When a neutral V_{Hf} center in ZrHf2Se6 (space group No. 12) (27 atoms per supercell, pure elements as reference) is calculated with PBE+D3(BJ) (remark: doubtful: the cell, or its vacuum, may be too small for this result), the defect formation energy is 6.6 eV.
When a Ge_{Al} center in zinc-blende AlN (site fraction 1/27) is calculated with r2SCAN+rVV10 (remark: doubtful), the net spin moment of the cell is 0.333 μB and the largest spin moment on one atom is 0.008 μB.
We ran HSE06 hybrid DFT on RuOs3GeSn3 (space group No. 1) (remark: doubtful: it includes the strain energy of another functional's geometry) and found that its energy of mixing from Ru4GeSn3 and Os4GeSn3 in the R3 structure is -6.496 meV/atom.
When Ge3Si3N8 (space group P-6) is calculated with DFT (PBEsol), the lattice constant a is 7.835 Å and the lattice constant c is 2.995 Å.